With ωB97X-D3(BJ), we obtain for gaseous BiCl3 (name: bismuth trichloride) a distance between the central Bi atom and a coordinating Cl atom of 2.405 angstrom and an angle between two Bi–Cl bonds of 97 °.